H in an interstitial position (H_i) in zinc-blende gallium arsenide (F-43m, cubic) (charge 0, spin 1/2, about C3v symmetry, nucleus: As with 4 Ga at 2.44 to 2.45 Å, 8.54 Å from the atom with the most spin, mean of 3 alike) was studied in r2SCAN on HSE06 geometries (remark: this charge is never the stable one), where its quadrupole coupling eQVzz/h of ⁷⁵As equals -7.67 MHz and its net spin on the atom (in its Voronoi cell) equals 0.011 electrons.